DFT results

## BeHgZn3Se5 [C2], C2 order with 50% unlike pairs
HSE12 results
remark: doubtful: it includes the strain energy of another functional's geometry
energy relative to the Imm2 ordering with 40% unlike pairs: -0.281 meV per atom

## monoclinic Cd4SSe3TeZn [C2, No. 5], ordered C2 structure with 50% unlike-atom pairs
HSE06 results
energy relative to the Imm2 ordering with 40% unlike pairs: -0.184 meV per atom